Simulation summary

When tetragonal Ga2 Ge1 Mn1 N4 [I-42m] is calculated with r2SCAN+rVV10, the largest atomic moment is 3.87 μB, the magnetisation is 0.00 T and the lead of parallel spins over the best other order is -20 meV per magnetic atom.
We ran r2SCAN on tetragonal B2 Co2 Li1 [I4/mmm] and found that its largest atomic moment is 0.69 μB, its magnetisation is 0.00 T, its size of the spin polarisation at Fermi level is 0.00 % and its lead of parallel spins over the best other order is -16 meV per magnetic atom.
We ran r2SCAN+U+rVV10 on VF2 [Pmmn] and found that its largest atomic moment is 2.22 μB, its magnetisation is 0.00 T and its lead of parallel spins over the best other order is -11 meV per magnetic atom.
When trigonal Cr1 O6 Ti1 U1 [P312] is calculated with r2SCAN, the largest atomic moment is 2.32 μB, the magnetisation is 0.45 T and the lead of parallel spins over the best other order is 13 meV per magnetic atom.
When LaNiO3 [R-3c] is calculated with r2SCAN, the largest atomic moment is 0.99 μB, the magnetisation is 0.21 T, the size of the spin polarisation at Fermi level is 100 % and the lead of parallel spins over the best other order is 11 meV per magnetic atom.
We ran r2SCAN on cubic Ga3 Ge1 Mg3 Ni8 Zr1 [Pm-3m] (remark: the magnetic order is undecided) and found that its largest atomic moment is 0.19 μB, its magnetisation is 0.00 T, its size of the spin polarisation at Fermi level is 0.00 % and its lead of parallel spins over the best other order is -1 meV per magnetic atom.
When rhombohedral Cr1 N3 O3 Ti3 [R3] is calculated with r2SCAN, the largest atomic moment is 2.34 μB, the magnetisation is 0.00 T and the lead of parallel spins over the best other order is -6.1 meV per magnetic atom.
When monoclinic Cu7 La8 O19 [C2/c] is calculated with r2SCAN+U, the largest atomic moment is 0.63 μB, the magnetisation is 0.00 T and the lead of parallel spins over the best other order is -99 meV per magnetic atom.